Computed values

rev-vdW-DF2 run on La3ZnCdSn2 (Imm2, No. 44) (remark: doubtful: it includes the strain energy of another functional's geometry) finished: energy of mixing from La3Zn2Sn2 and La3Cd2Sn2 in the Immm structure = 2.567 meV/atom